First-principles data

Crystal & Symmetry & System & Theory & Remark & Result & observed \\
\hline
KAgBi2O4 & C2 & (10-1) surface & band alignment in G0W0 (on r2SCAN's bands) & a learned potential puts a cut that couldn't be used 0.06 J/m² lower & G0W0 ionization potential 6.29 eV; EA (G0W0, most stable surface) 3.89 eV & - \\
MgGeP2 & I-42d & - & DD-RSH-CAM with spin-orbit coupling & - & calculated band gap 2.23 eV & MgGeP2 (sphalerite, F-43m): band gap 2.0 eV \\
(112) orthorhombic Ir3Si surface & Cmcm & - & the study of adsorption in HSE06+D4 (starting from r2SCAN's structures) & - & ΔE_H* (HSE06+D4) -0.807 eV & - \\
monoclinic Al6Ga16In8MgO48Po & C2 & - & HSEsol & - & calculated band gap 3.40 eV & - \\
RuZn3 & I4/mmm & (001) surface, sites: 1 & RPA, on RPBE's structures & - & RPA adsorption energy of H2O -0.35 eV; RPA adsorption energy of NH3 -0.52 eV; E_ads(H2O) − E_ads(NH3) (RPA) 0.17 eV & - \\
orthorhombic MnRh5Zn6 & Immm & - & r2SCAN, from the Fermi surface & - & mean free-carrier plasma frequency ωpl 4.23 eV & - \\
triclinic Hg8MnSe12Zn3 & P1 & - & r2SCAN+rVV10 & - & magnetization M 0.00 Bohr magnetons per atom & - \\
tetragonal AlGeMn6 & P4/mmm & - & r2SCAN+rVV10 & - & calculated band gap 0.00 eV & - \\